r2SCAN run on Sc4RuZn (P4/mmm), (101) surface, 12.4 Å film finished: work function φ = 2.99 eV
BLYP run on SiTe₂, substitutional Al impurity at the Si site in a sheet, 1/8 substitution finished: work function φ = 4.89 eV